* amorphous form of InGaZnO₄, O atom (bonded to 1 In, 2 Ga and 1 Zn; 3.75 Å from the defect) at interstitial H (charge -1; as a hydroxyl; nearest metals Ga at 2.3 Å, Ga at 2.4 Å, Zn at 2.4 Å, In at 2.6 Å and Zn at 2.7 Å): LAK on r2SCAN geometries (remark: such values missed their lab check; a learned potential made the glass; it may ionize in a larger cell; metals trap two of the electrons, and in HSE06 such forms are almost never as stable as charge +1; includes a lasting rearrangement of the glass) quadrupole coupling C_Q of ¹⁷O 3.69 MHz